{"formula": "indium orthoniobate", "sg": "P2/c, no. 13", "case": "uniaxially strained by +1.5% along [010]", "xc": "PBEsol", "CBM effective mass [m0]": 1.10}
{"formula": "Y2C3N6", "sg": "C2/m", "case": "+2.4% biaxial strain in the (001) plane", "xc": "HSE06+BSE", "Eb (lowest direct exciton) [eV]": 0.828, "lowest bright exciton energy [eV]": 3.002, "n(589 nm) with excitonic effects": 2.186}
{"formula": "C7H8N4S", "sg": "P2_1, no. 4", "case": "under biaxial strain of -1% in the (001) plane", "xc": "HSE06+D3", "maximum distance from H to its first-shell neighbors [Å]": 1.092}
{"formula": "Ca2Zn4AlGa3", "sg": "C222, no. 21", "xc": "HSE06", "calculated band-gap energy [eV]": 0.00}
{"formula": "pseudowollastonite-type strontium metasilicate", "case": "under biaxial strain of -1% in the (010) plane", "xc": "PBEsol", "remark": "doubtful", "hole conductivity effective mass (directional harmonic mean) [m0]": 4.096}
{"formula": "La2Y3PdPt", "sg": "P-1, no. 2", "case": "under biaxial strain of +1.5% in the (001) plane", "xc": "HSE06", "calculated band-gap energy [eV]": 0.00}
{"formula": "ZrCdAl2", "sg": "P4/mmm", "xc": "PBEsol", "remark": "without LO-TO splitting", "highest optical phonon frequency at Γ [cm-1]": 298}
{"formula": "Hf4GaGeC2", "sg": "P-6m2, no. 187", "xc": "MACE-MPA-0 (machine-learned potential)", "cell volume per atom [Å^3/atom]": 16.2}
{"formula": "mu-Ta7Co6", "case": "under biaxial strain of -0.5% in the (0001) plane", "xc": "r2SCAN", "strain component in the direction normal to (0001) [%]": 0.377}
{"formula": "NiCu4", "sg": "P4_2/m, no. 84", "xc": "EAM (force field)", "B0 [GPa]": 134}
{"formula": "Si2H2Cl4", "sg": "P2_1/c, no. 14", "case": "at 3 GPa", "xc": "HISS", "calculated band-gap energy [eV]": 6.26}
{"formula": "Rb4CdZnSn2", "sg": "C2/m", "xc": "SG4", "calculated band-gap energy [eV]": 0.28}
{"formula": "SrIn4As2", "sg": "C2/m, no. 12", "xc": "PET-OMat-S (machine-learned potential)", "remark": "without LO-TO splitting", "highest optical phonon frequency at Γ [cm-1]": 156}
{"formula": "ordered Sn0.125Si0.875", "sg": "I-42m, no. 121", "xc": "HSE06@PBE", "calculated smallest valence-to-conduction band gap at the same k-point [eV]": 1.159}
{"formula": "Hf5ZrSe8", "sg": "P1", "xc": "r2SCAN", "lattice parameter a [Å]": 7.279, "b [Å]": 7.347, "c lattice constant [Å]": 7.427, "crystal density [g/cm^3]": 8.716, "nearest-neighbor distance averaged over all atoms [Å]": 2.668, "minimum first-shell distance around Se [Å]": 2.632}
{"formula": "SnCdSSe", "sg": "Pm", "xc": "rev-vdW-DF2", "density of states within about 0.2 eV of the Fermi energy [states/eV per atom]": 0.089}